1. rhombohedral sodium calcium titanium oxide (Na3Ca2Ti3O8) (R-3m): r2SCAN meta-GGA theoretical density 3.77 g/cm³, formation energy with respect to competing phases 45 meV per atom, cohesive energy of the solid 5.55 eV/atom
2. cubic rubidium bismuth chloride (Rb3BiCl6) (Fm-3m): r2SCAN+rVV10 theoretical density 3.03 g/cm³, formation energy with respect to competing phases 102 meV per atom, cohesive energy of the solid 3.12 eV/atom; vs experimental value: Rb3BiCl6 (phase not stated): density 3.24 g/cm³ (298 K, pycnometry)